DFT results

CsNa2H3 (Immm), neutral Cs vacancy, 30-atom cell by HSE06 (remark: doubtful: the run may have ended in a false, metastable or unconverged electronic or spin state) -> calculated maximum gap around the Fermi energy 4.109 eV, calculated energy gap between occupied and unoccupied states 0.000 eV
Ti3Hf3GeSi2 (P31m), Ta incorporated on the Hf sublattice (Ta_{Hf}), 1 in every 9 substituted by r²SCAN+SOC -> mean density of states in a window of roughly ±0.4 eV centred on E_F 0.522 states/eV per atom
Ru2Mo(0001) surface (P63/mmc), 13.0-Å-thick slab by HSE06 (remark: doubtful: it includes the strain energy of another functional's geometry) -> γ_surf 2.10 J m-2
FeRuP4(110) surface (P2/m), 4.9-Å-thick slab by N12 (remark: doubtful: it includes the strain energy of another functional's geometry) -> γ_surf 0.76 J m-2
Mg5Pt3 (I4/mcm), (101) surface, 9.4 Å film by PET-OMat-S (machine-learned potential) -> γ_surf 1.02 J m-2
CrNaF6 (Fm-3m) by r2SCAN (remark: doubtful: the run may have ended in a false, metastable or unconverged electronic or spin state) -> mean density of states in a window of roughly ±0.4 eV centred on E_F 0.517 states/eV per atom
ScGa11Ge6O30 (P1) by PBEsol (remark: doubtful: the cell isn't fully relaxed) -> electron band mass 0.28 m_e
NbHf2CN2(110) surface (I4mm), 6.7-Å-thick slab by r²SCAN+D3(BJ)-ATM+SOC -> E_vac − E_F 2.72 eV
NiPt2Cs2Se4 (Fmmm) by PET-OMat-S (machine-learned potential) (remark: without LO-TO splitting) -> top zone-centre optical mode 277 cm⁻¹
NaGeSb(10-10) surface (P63mc), 3.5-Å-thick slab by HSE06 -> calculated E_g^dir 0.998 eV
Ru2ScKO6 (Imm2) by HSE06 -> mean density of states in a window of roughly ±0.2 eV centred on E_F 0.205 states/eV per atom, DOS spin polarization near E_F -100 %, maximum spin magnetic moment on a single atom 1.203 μ_B
RhCu2 (P-3m1), (0001) surface, 6.3 Å film by r2SCAN -> γ_surf 1.84 J m-2
Sc9HfAl2 (P4/mmm) by r2SCAN -> length of lattice vector a 4.457 Å, c 13.61 Å
Mg2Zn4In3GaO12 (Pm) by LDA -> MgZn2In2O6–MgZn2Ga2O6 mixing energy (R3m endmembers as reference) 47.02 meV atom⁻¹
Al2B2P3Sb(11-20) surface (R3m), 5.5-Å-thick slab by PBEsol -> γ_surf 0.97 J m-2
Tl2SrO2 (R-3m), free-standing 2D crystal, 3-layer by LDA -> conduction band minimum below the vacuum level 3.52 eV
MgIn2 (Cm), (010) surface, 10.0 Å film by PBEsol (remark: doubtful) -> mean density of states in a window of roughly ±0.2 eV centred on E_F 0.400 states/eV per atom
Hf3ZrC2Sn2 (P3m1), neutral Zr antisite on the Hf site (Zr_{Hf}) (site 2 of 3), 32-atom simulation cell by HSE06 -> mean density of states in a window of roughly ±0.4 eV centred on E_F 0.310 states/eV per atom
Al2MgO4 spinel by HSE06 -> calculated maximum gap around the Fermi energy 7.216 eV, calculated energy gap between occupied and unoccupied states 7.216 eV
Rh3MgB (Amm2), neutral Mg vacancy (V_{Mg}), pure-element reservoirs, 30-atom supercell by PBEsol -> formation enthalpy 2.40 eV
Ga2BP3(010) surface (Cm), 10.9-Å-thick slab by HISS (remark: doubtful: it includes the strain energy of another functional's geometry) -> γ_surf 0.99 J m-2
AlGa2In3N6 (R3), Si incorporated on the Ga sublattice (Si_{Ga}) (site 1 of 2), 1 in every 4 substituted by HSE06 (remark: doubtful: it includes the strain energy of another functional's geometry) -> substitution energy 0.14 eV
CsCuCoS2 (I-4m2) by PBEsol -> average volume per atom 20.3 Å³/atom
SrV3O7 (Pmmn) by WC (remark: doubtful) -> calculated maximum gap around the Fermi energy 2.054 eV
TaY4N5(110) surface (I4), 5.3-Å-thick slab by r2SCAN -> γ_surf 1.90 J m-2
CuPd2Hf, (100) surface slab, ~8 Å thick ({110} of the parent tetragonal lattice), outermost Cu replaced by Li by PBEsol -> calculated electronic band gap 0.00 eV
Bi3Pd2Sr2 (C2/m) by PET-MAD-S 1.6 (machine-learned potential) -> isotropic shear modulus μ (Hill approximation) 18.13 GPa, isotropic Young's modulus in the Voigt–Reuss–Hill (VRH) scheme 48.35 GPa, VRH Poisson's ratio 0.334, aggregate compressional wave velocity V_P 2.890 km s⁻¹, isotropic aggregate V_S 1.444 km s⁻¹, Debye characteristic temperature from elastic data 159.4 K
ZrTi3CrC5 (R3m) by r2SCAN -> mean density of states in a window of roughly ±0.4 eV centred on E_F 0.341 states/eV per atom
BiMg6SbN (F-43m) by r2SCAN -> calculated electronic band gap 0.00 eV
Ni3Si (Pm-3m), Sb substituting for Si, 1 in 8 by r²SCAN+rVV10 (remark: doubtful: it includes the strain energy of another functional's geometry) -> substitution energy 1.60 eV
Au4Y(100) surface (C2/m), 10.0-Å-thick slab by LDA -> mean density of states in a window of roughly ±0.2 eV centred on E_F 0.385 states/eV per atom
Ti2Ni (Fd-3m), Ga substituting for Ni, 1 in 8 by HSE06 -> mean density of states in a window of roughly ±0.4 eV centred on E_F 0.555 states/eV per atom